Calculated properties

Within LAK on r2SCAN geometries, an O atom (bonded to 2 In, 1 Ga and 1 Zn at 1.88 to 2.31 Å) in low-density amorphous InGaZnO₄ (4.75 g/cm³) (pristine, quenched model 2) (remark: such values missed their lab check; a learned potential made the glass) is found to have a quadrupole coupling C_Q of ¹⁷O of -2.23 MHz.